LiMg [No. 227] | r2SCAN | mass density 1.23 g/cc | atomization energy per atom 1.67 eV/atom | electronic DOS g(E_F) 0.336 per eV per atom
K4OCl2 [I4/mmm] | r2SCAN | mass density 1.96 g/cc | energy relative to competing phases 26 meV per atom
Rb4HgC16 [P-3m1] | r2SCAN | mass density 2.64 g/cc | energy relative to competing phases 27 meV per atom | electronic DOS g(E_F) 0.17 per eV per atom
LiRh2Sn [No. 194] | r2SCAN | mass density 8.67 g/cc | energy relative to competing phases 271 meV per atom | electronic DOS g(E_F) 0.72 per eV per atom
Na3BN2 [I4/mmm] | r2SCAN | mass density 2.13 g/cc | energy relative to competing phases 66 meV per atom | atomization energy per atom 3.75 eV/atom [expt.: Na3BN2 (monoclinic, P21/c): density 2.1 g/cm³]
CoGe2H7Mg6 [No. 164] | r2SCAN | mass density 3.00 g/cc | atomization energy per atom 2.65 eV/atom
PPd3Sr [No. 99] | r2SCAN | mass density 7.70 g/cc | energy relative to competing phases 15 meV per atom | atomization energy per atom 4.34 eV/atom | electronic DOS g(E_F) 0.36 per eV per atom
BiIO2Pb [No. 107] | r2SCAN+rVV10 | mass density 8.65 g/cc | energy relative to competing phases 15 meV per atom | atomization energy per atom 3.81 eV/atom